DFT results

Crystal, Space group, System, Method, Remark, Result
"AlN(10-10), with one F on each top Al and one H on each top N, after replacing 6.5 N per nm² by 3 F each", -, surface area of 0.93 nm² per cell, r2SCAN+rVV10, "a rebuilt layer, which a real surface needn't reach; from a provisional projection", mean ICOHP in the unmodified structure for the back bonds to N that remain intact when surface Al binds 3 added F and is lifted -5.49 eV; mean post-modification ICOHP of the unbroken back bonds to nitrogen for a lifted surface aluminum atom bonded to 3 of the added fluorine atoms -5.20 eV
zinc-blende Ge0.5Si0.5, -, "Ga_Si, each chemical potential set to the energy per atom of the pure element", r2SCAN with HSE06 band edges, not checked against measurements, defect formation energy E^f for a mid-gap Fermi level 0.01 eV; lowest-formation-energy charge state at midgap -1 e
the reaction CH3C(O)CHC(CH2)O* → CH3C(O)CHCCH2* + O* on Si-terminated IrSi(011) (axes b < a < c), -, -, harmonic transition-state theory on RPBE//rev-vdW-DF2, -, "log10(k_1/s⁻¹), forward step, T = 200 °C 2.4; log10(k_1/s⁻¹), forward step, T = 300 °C 4.5; log10(k_1/s⁻¹), forward step, T = 400 °C 6.0; log10 of the reverse rate constant in s⁻¹ at 300 °C, per site at unit coverages 8.9"
amorphous indium gallium zinc oxide with an atomic ratio of In:Ga:Zn = 5:1:6, -, "Zn atom (bonded to 5 O; 3.97 Å from the defect) at an O vacancy (charge 0; the missing O was bonded to 1 In and 3 Zn; nearest metals In at 1.5 Å, Zn at 1.5 Å, Zn at 2.4 Å, Zn at 2.9 Å and In at 3.5 Å)", r2SCAN, not checked against measurements; a learned potential made the glass; it may ionize in a larger cell; with the core hole its sign may differ, "initial-state chemical shift of the Zn 1s binding energy from its mean in the defect-free film -0.07 eV; Zn 1s binding energy shift in the initial-state approximation, relative to the same atom without the defect 0.12 eV"
"polar orthorhombic Hf0.5Zr0.5O2 (Pca2₁) with N on 9.38% of anion sites, charge-compensated by vacancies on 4.69% of O sites", -, "stress-free, Hf16Zr16O55N6 SQS supercell, one configuration", r2SCAN+rVV10, not checked against measurements; a more distorted form of the stress-free polar phase is lower, mean high-frequency relative permittivity 5.16
amorphous In-Ga-O with In:Ga = 3:1, -, "Ga atom (bonded to 4 O; 3.74 Å from the defect) at interstitial H (charge +1; as a hydroxyl; nearest metals In at 2.5 Å, In at 2.7 Å, In at 2.7 Å, In at 2.9 Å and In at 3.2 Å)", HSE06 on r2SCAN geometries, such values missed their lab check; a learned potential made the glass, ⁷¹Ga quadrupolar coupling constant C_Q 17.1 MHz
aqueous cleavage of the Si-O bond of SiF2-O in the ring SiF2O(SiH2O)2 (a cluster model of strained SiO2) by water (helped by H3PO4), -, "plus 3 explicit H2O, etchant conc. 1 M, proceeding associatively", r2SCAN-D4/SMD//B3LYP-D4, this method missed its lab check, "G(reactant complex) − G(separated reactants) at 25 °C 17.6 kJ mol⁻¹; relative Gibbs energy of TS1 (Si-O formation, 25 °C, separated reactants taken as zero) 47.1 kJ mol⁻¹; G_rel of the 1st intermediate (adduct, T = 25 °C, referenced to separated reactants) 30.0 kJ mol⁻¹; Gibbs free energy change from the separated reactants to the second intermediate, an adduct, at 25 °C 33.9 kJ mol⁻¹; ΔG(separated reactants → product complex) at 25 °C 3.0 kJ mol⁻¹"
amorphous indium gallium zinc oxide with an atomic ratio of In:Ga:Zn = 2:3:1, -, "In atom (bonded to 6 O; 3.58 Å from the defect) at interstitial H (charge +1; as a hydroxyl; nearest metals Ga at 2.6 Å, In at 2.6 Å, Ga at 2.7 Å, In at 2.8 Å and In at 3.0 Å)", HSE06 on r2SCAN geometries, "such values missed their lab check, which had only other elements; a learned potential made the glass", C_Q(¹¹⁵In) 220 MHz
gaseous PtI2, -, name: platinum diiodide, B2GP-PLYP-D3(BJ)//ωB97X-D3(BJ), "not checked against measurements; probably a little low, as the bonds to iodine come out too short", electron affinity (vertical) 3.38 eV; vertical photodetachment energy of the anion 3.61 eV
amorphous SiO2 with 4.1 OH per nm², -, "reaction O-H* + CoCp2 → O-Co(C5H5)* + CpH (CoCp2 = bis(cyclopentadienyl)cobalt) at a full inhibitor layer of (dimethylamino)trimethylsilane (bound by SiMe3(NMe2) + H* → SiC3H9* + C2H7N; 2.8 per nm²), less one molecule per cell,, 1.45 nm² cell, gas at 10 Pa", transition-state theory on optB88-vdW//r2SCAN+rVV10, not checked against measurements; one patch of a glass that a learned potential made; the slab has a lower form; with estimated vibrations, "Arrhenius activation energy of the surface reaction starting from the adsorbed state at 250 °C 1.45 eV; log10 of the surface reaction rate constant relative to the adsorbed state, k in s⁻¹, T = 250 °C -3.1; log10 of the reverse rate constant in s⁻¹ at 250 °C 6.9; Arrhenius activation energy for desorption of the gaseous product at 250 °C 0.99 eV; log10 k_des (k_des in s⁻¹) for the gaseous product at 250 °C 9.2; log10 of the reaction probability per impingement at T = 250 °C -11.4"
OH-terminated amorphous Al2O3 (7.2 OH nm⁻²), -, "inhibitor layer of isopropanol (bound by iPrOH + OH* → C3H7O* + H2O), A = 1.11 nm² per cell", HSE06-D3(BJ)//r2SCAN+rVV10, r2SCAN+rVV10 missed its lab check on layers' densities and losses; one patch of a glass that a learned potential made; the slab has a lower form, "areal density at saturation (limit: no sites left, or further molecules bound more than 0.6 eV less strongly than the first) 3.6 molecules per nm²"
niobium tin carbide MAX phase, P63/mmc, -, RPBE + Boltzmann transport, the same calculation in r2SCAN missed its lab check, "a-axis phonon-limited resistivity at 295 K 13.6 μΩ cm; c-axis phonon-limited resistivity at 295 K 29.3 μΩ cm; average electrical resistivity over crystal directions at 295 K, phonon scattering only 16.6 μΩ cm"
HfO2/SiO2 bilayer on (110) silicon, -, Si atom (bonded to 1 O at 1.66 Å and 3 Si at 2.38 to 2.40 Å; 0.6 Å into the Si from the Si/SiO2 interface at the channel's lower face) in a stack, HSE06, one small model of the interface, "silicon partial atomic charge (IAO scheme, ground state) 0.48 e"
OH-terminated amorphous TiO2 (4.1 OH nm⁻²), -, "reaction O-H* + Ru(tmm)(CO)3 → O-Ru(CO)3(tmm·H)* (Ru(tmm)(CO)3 = tricarbonyl(trimethylenemethane)ruthenium) at a full inhibitor layer of acetic acid (bound by AcOH + OH* → C2H3O2* + H2O; 4.1 per nm²), less one molecule per cell,, lateral cell area 1.46 nm², under 10 Pa of gas", transition-state theory on optB88-vdW//r2SCAN+rVV10, "not checked against measurements; one patch of a glass that a learned potential made; the product can fall back, so it assumes a further step that takes 1 s; with estimated vibrations", "common logarithm of the net per-site reaction rate in s⁻¹ at 150 °C, competition from other reactions ignored -2.6; common logarithm of the net per-site reaction rate in s⁻¹ at 250 °C, competition from other reactions ignored -3.5; common logarithm of the net per-site reaction rate in s⁻¹ at 350 °C, competition from other reactions ignored -5.1"
Al7BN8, Cm, "As_i, ordered phase of the alloy", r2SCAN, -, "d_min(As–B), q = -3 1.93 Å"
gaseous TaF5(NCMe)⁻, -, "doublet, anion of: (acetonitrile)pentafluorotantalum", ωB97X-D3(BJ), -, Hirshfeld charge on Ta 0.76 e; lowest Hirshfeld partial charge on any F atom -0.30 e; most positive fluorine Hirshfeld atomic charge -0.28 e; Hirshfeld charge on the acetonitrile ligand -0.31 e; spin population (Hirshfeld) of the tantalum atom 0.12; lowest Hirshfeld spin population among the fluorine atoms 0.00
β-Si3N4, P63/m, "Al on Si's site, charge 0, spin 1/2, about Cs symmetry, nucleus: Si with 4 N at 1.73 to 1.74 Å, 4.25 Å from the atom with the most spin, mean of 2 alike", HSE06, the isotropic part lacks core polarization, smallest-magnitude principal value of the ²⁹Si hyperfine tensor 1.11 MHz; median-magnitude eigenvalue of A(²⁹Si) 1.55 MHz; largest-magnitude principal component of A(²⁹Si) 1.64 MHz
wurtzite cadmium(II) selenide, -, Na_Cd, r2SCAN+rVV10 with HSE06 band edges, this method missed its lab check, highest stable charge q 0.00 e; lowest stable net charge -1 e
regular aluminum-oxygen bond near the interface of amorphous Al2O3 on amorphous InGaZnO4, -, "0.8 Å into the amorphous Al2O3 from interface 2, total charge 0, reaction: Al-O + H2 → Al-H + H-O", RPBE, one path at one site in one model; a doubtful saddle; no saddle lies above both ends; not checked against measurements, ΔE_TS vs. neutral site + H2(g) 1.69 eV
encounter complex in the gas-phase silyl-transfer reaction between RuF5 and SiH4 yielding Ru(SiH3)F4 and HF, -, spin quartet, ωB97M-V//ωB97X-D3(BJ), not checked against measurements, enthalpy change from the free reactants at 298 K -68.7 kJ mol⁻¹
one Y atom on free-standing monolayer 1H-WS2 with a vacancy of one W and three of its S neighbours (cut from the upper face), -, at the transition state for passing through, r2SCAN+rVV10, -, sheet distortion energy (E_dist) 2.27 eV
ZnTe, F-43m, Si on Te's site, HSE06, "spin-orbit coupling matters here, and is left out", acceptor ionization energy (0/-1) 0.45 eV; E_CBM - E(0/-1) 1.87 eV; E(-1/-2) - E_VBM 1.13 eV; E_CBM - E(-1/-2) 1.19 eV
amorphous In-Zn oxide (In:Zn = 1:1), -, hydroxyl's O at interstitial H (charge +1), HSE06 ΔSCF on r2SCAN geometries, a learned potential made the glass; some sites aren't minima in HSE06; most sites include a lasting rearrangement of the glass, O 1s ΔBE spread (1σ over 15 sites) 0.49 eV
"wz-Zn0.67Mg0.33O with La and compensating vacancies on 8.33% and 4.17% of the cation lattice sites, respectively", -, "stress-free, Zn26Mg16La4O48 SQS supercell, one configuration", r2SCAN+rVV10, -, average AIM (Bader) charge of Zn 1.27 e; average AIM (Bader) charge of Mg 1.73 e; average AIM (Bader) charge of La 2.07 e; average AIM (Bader) charge of O -1.44 e